Computed values

CuMgO4Si in #74 by SOGGA => net magnetization 0.14 μ_B/atom
Fe4RuV5 in #123 by MS-B86bl (remark: doubtful) => net magnetization 0.35 μ_B/atom
F6LiRbRu(11-20) surface in #149, 7.9 Å film by r2SCAN+rVV10 => net magnetization 0.37 μ_B/atom
Co3Fe2(10-11) surface in #166, 8.5 Å film by r2SCAN (remark: not the ground state) => net magnetization 2.22 μ_B/atom
CoW in #166 by PBEsol => net magnetization 0.22 μ_B/atom
AlCo2Fe in #139 by r2SCAN+rVV10 => net magnetization 1.26 μ_B/atom [experimental value: AlCo2Fe (Fm-3m): saturation moment per atom = 1.24 μB (bulk)]
AgEuFSe in #129 by r2SCAN => net magnetization 1.75 μ_B/atom
Al2CoRu2(001) surface in #139, 21.1 Å film by LDA => net magnetization 0.48 μ_B/atom
As2MnSc6, (10-10)-oriented slab, about 12 Å thick (on the ordered crystal's own axes), with Hf for the outermost Sc by HSE03 => net magnetization 0.18 μ_B/atom
Fe3LaTa2(110) surface in #123, 6.4 Å film by HSE06 => net magnetization 0.83 μ_B/atom
Cr5Fe3 in Cmmm, (010) surface, 7.9 Å film by r2SCAN+rVV10 (remark: doubtful: the cells may be in different spin or electronic states, so their differences needn't come from the stated change) => net magnetization 0.98 μ_B/atom
CrNbTe5(100) surface in #11, 8.8 Å film by HSE06 => net magnetization 0.30 μ_B/atom
Ag2MnS4Si in #121 by HSE06 => net magnetization 0.62 μ_B/atom
Mn3RhTe8 in #166, 2D sheet, 1 layer by r2SCAN+rVV10 => net magnetization 0.72 μ_B/atom
Ir2NiO6 in P42/mnm, (001) surface, 13.9 Å film by PBEsol => net magnetization 0.26 μ_B/atom
BaO6PtRu(11-20) surface in #149, 7.9 Å film by r2SCAN (remark: doubtful) => net magnetization 0.22 μ_B/atom